[r2SCAN meta-GGA] Cu3Ti (Fm-3m): E_f = -0.07 eV/atom
[r2SCAN meta-GGA] Li2TaNbO4 (P-6m2, hexagonal), SL with (m, n) = (1, 1): E_f = -2.65 eV/atom